The (10-10) surface plane of AlN (film thickness 8.1 Å) was studied in RPBE, where its ionization energy equals 5.51 eV. When AlN (P63mc) is measured, the ionisation energy is 9.5 eV (air-exposed epitaxial film, unchanged after sputter and anneal, synchrotron ARUPS).